r²SCAN+rVV10 predicts that ML antimonene/Cu (110) has a unrelaxed work of separation of 1.21 J/m², a spacing of 2.39 Å, a work function of the contact of 4.49 eV and a change of vacuum level on adding the sheet of -0.382 eV. r²SCAN+rVV10 gives ML WSSe (S side down)/Ir (100) a unrelaxed work of separation of 1.70 J/m², a spacing of 2.24 Å, a work function of the contact of 5.75 eV and a change of vacuum level on adding the sheet of -1.66 eV.